Simulation summary

aluminum phosphate (10−12) (berlinite type)/thallium(0001) interface by r2SCAN+rVV10 -> separation between the metal and substrate slabs 2.89 Å
tantalum pentoxide (111) (B-type pentoxide type)/chromium(110) interface by r2SCAN+rVV10 -> separation between the metal and substrate slabs 1.43 Å
Sn(100) on Al2O3(01−12) (corundum structure) by r2SCAN+rVV10 -> separation between the metal and substrate slabs 2.57 Å
monolayer BiOI on IrTe2 by r2SCAN+rVV10 -> sheet-to-surface distance 3.67 Å, WF of the contact 5.14 eV
tungsten trioxide (001) (monoclinic tungsten trioxide type)/gold(111) interface by r2SCAN+rVV10 -> separation between the metal and substrate slabs 2.21 Å
BaO-terminated barium zirconate (001) (cubic perovskite type)/ruthenium(0001) interface by r2SCAN+rVV10 -> separation between the metal and substrate slabs 2.66 Å
CuPd(110) on SrO-ended SrTiO3(001) (cubic perovskite structure) by r2SCAN+rVV10 -> separation between the metal and substrate slabs 2.39 Å
Ag(001) on WO3(001) (monoclinic tungsten trioxide structure) by r2SCAN+rVV10 -> separation between the metal and substrate slabs 1.71 Å
ZrO2-terminated barium zirconate (001) (cubic perovskite type)/iridium(001) interface by r2SCAN+rVV10 -> separation between the metal and substrate slabs 2.15 Å
silica(001) (α-cristobalite structure)/silver(111) interface by r2SCAN+rVV10 -> separation between the metal and substrate slabs 1.87 Å
calcium oxide (001) (rock salt type)/iridium(001) interface by r2SCAN+rVV10 -> separation between the metal and substrate slabs 2.50 Å
calcium molybdate (001) (scheelite type)/nickel(001) interface by r2SCAN+rVV10 -> separation between the metal and substrate slabs 1.62 Å
strontium orthotitanate (001) (K2NiF4 type)/titanium nitride (001) interface by r2SCAN+rVV10 -> separation between the metal and substrate slabs 2.19 Å
Zr-terminated calcium zirconate (010) (orthorhombic perovskite type)/bismuth(0001) interface by r2SCAN+rVV10 -> separation between the metal and substrate slabs 2.74 Å
BaO-terminated barium zirconate (001) (cubic perovskite type)/palladium(111) interface by r2SCAN+rVV10 -> separation between the metal and substrate slabs 2.50 Å
aluminum fluoride (10−10) (rhombohedral trifluoride type)/ruthenium(0001) interface by r2SCAN+rVV10 -> separation between the metal and substrate slabs 2.98 Å
strontium fluoride (110) (fluorite type)/titanium(0001) interface by r2SCAN+rVV10 -> separation between the metal and substrate slabs 2.21 Å
Rh(001) on NaTaO3(001) (orthorhombic perovskite structure) by r2SCAN+rVV10 -> separation between the metal and substrate slabs 1.90 Å
Ni(001) on LaInO3(100) (orthorhombic perovskite structure) by r2SCAN+rVV10 -> separation between the metal and substrate slabs 1.50 Å
potassium magnesium fluoride (110) (cubic perovskite type)/copper(001) interface by r2SCAN+rVV10 -> separation between the metal and substrate slabs 2.01 Å
gallium oxide (010) (β-gallia structure)/gold(111) interface by r2SCAN+rVV10 -> separation between the metal and substrate slabs 2.21 Å
Fe(110) on TiO2(110) (rutile structure) by r2SCAN+rVV10 -> separation between the metal and substrate slabs 1.37 Å
barium oxide (001) (rock salt type)/platinum(111) interface by r2SCAN+rVV10 -> separation between the metal and substrate slabs 2.37 Å
aluminum fluoride (11−20) (rhombohedral trifluoride type)/rhodium(111) interface by r2SCAN+rVV10 -> separation between the metal and substrate slabs 2.47 Å